Calculated properties

Zr4N3 (space group No. 65), on the lattice of Ti4N3 / GGA-PBEsol / phonon-limited resistivity at 300 K 13.5 μΩ cm
ZrIrPtZn (space group I-4m2) / r²SCAN / phonon-limited resistivity at 300 K 9.0 μΩ cm
TaTiGe2Si2 (space group No. 38) / GGA-PBEsol / phonon-limited resistivity at 300 K 21.2 μΩ cm
C15b MgLaNi4 / GGA-PBEsol / phonon-limited resistivity at 300 K 26.3 μΩ cm
CoPtW2P4 (space group No. 164) / r²SCAN / phonon-limited resistivity at 300 K 38.3 μΩ cm
L12 Cu3Al (space group No. 221) / r²SCAN / phonon-limited resistivity at 300 K 4.0 μΩ cm
Ni2AuIn3 (space group No. 65) / r²SCAN / phonon-limited resistivity at 300 K 12.5 μΩ cm
Ni6InSn (space group P-6m2) / GGA-PBEsol / phonon-limited resistivity at 300 K 16.5 μΩ cm